Calculated properties

We ran B3LYP-D4/C-PCM with no outer waters on aqueous [Sn(C2H6O7P2)(OH)2(H2O)2] (octahedral, singlet, ligand bound by 2 phosphoryl O, protonated at alcohol O and phosphoryl O ×2; ligand, in any protonation state: 1-hydroxyethane-1,1-diphosphonate) and found that its shortest bond length from Sn to the ligand's phosphoryl O is 2.083 Å, its longest bond length from Sn to the ligand's phosphoryl O is 2.094 Å, its shortest Sn–O(hydroxide) distance is 1.990 Å, its longest Sn–OH bond length is 2.032 Å, its shortest Sn–O(aqua) bond length is 2.179 Å and its longest Sn–water bond distance is 2.195 Å.